Calculated properties

Q: What does r2SCAN and r2SCAN+rVV10 give for Ta(NH₃)₃F₅ (P2₁/c)?
A: The static relative permittivity is 4.7.

Q: What does r2SCAN give for Ba₃Hf₂O₇ (I4/mmm)?
A: The static relative permittivity is 30.1.

Task: estimate the r2SCAN result for YBO2Se (Cmc21).
Answer: static relative permittivity 9.4

Task: estimate the r2SCAN result for monazite-type yttrium phosphate.
Answer: static relative permittivity 11.7
As measured, YPO4 (xenotime, I41/amd) has a static permittivity of 8.1 (natural mineral).

Task: estimate the r2SCAN+U and HSE06 result for Ni2FeTaO6 (R3).
Answer: static relative permittivity 18.8

Q: What does r2SCAN give for MgCdS₂ (P3m1)?
A: The static relative permittivity is 7.5.

Task: estimate the r2SCAN result for calcium cyanamide (R3̄m).
Answer: static relative permittivity 7.5

Q: What does r2SCAN+U and HSE06 give for Na₂UO₂(BO₃) (Cmcm)?
A: The static relative permittivity is 12.7.

Q: What does r2SCAN and r2SCAN+rVV10 give for LaBiSe₃ (P2₁/m)?
A: The static relative permittivity is 38.4.

Task: estimate the r2SCAN and r2SCAN+rVV10 result for GaGeAsSe (P3m1).
Answer: static relative permittivity 10.6

Q: What does r2SCAN and r2SCAN+rVV10 give for ZrSnS4 (C2/m)?
A: The static relative permittivity is 30.7.

Task: estimate the r2SCAN result for Rb₂HgO₂ (I4/mmm).
Answer: static relative permittivity 6.3

Q: What does r2SCAN give for K3NaP2O6F2 (P-3m1)?
A: The static relative permittivity is 5.8.

Task: estimate the r2SCAN and r2SCAN+rVV10 result for mercury(I) sulfate (P2/c).
Answer: static relative permittivity 11.3

Task: estimate the r2SCAN+U and HSE06 result for La₄MgTi₃O₁₂ (P1̄).
Answer: static relative permittivity 28.4

Task: estimate the r2SCAN result for La₂Si₃O₉ (P6₃/m).
Answer: static relative permittivity 9.1

Task: estimate the r2SCAN+rVV10 and PBEsol+U result for AgMn₂InTe₄ (I4̄2m).
Answer: static relative permittivity 10.9

Q: What does r2SCAN give for KTb₂CuS₄ (Cmcm)?
A: The static relative permittivity is 14.1.

Q: What does r2SCAN+U and HSE06 give for Ba₄MnSn₃O₁₂ (Im3̄m)?
A: The static relative permittivity is 23.2.

Q: What does r2SCAN give for In3GaN4 (Cm)?
A: The static relative permittivity is 13.5.

Task: estimate the PBEsol+U result for α-chromium(III) oxide.
Answer: static relative permittivity 11.2
In the lab, it shows a static permittivity of 13.3.

Task: estimate the r2SCAN result for Na3Th(PO4)(P2O7) (P-1).
Answer: static relative permittivity 11.2

Task: estimate the r2SCAN result for Sc₄N₂Se₃ (C2/m).
Answer: static relative permittivity 19.0

Task: estimate the r2SCAN result for double perovskite Sr₂CaUO₆.
Answer: static relative permittivity 13.9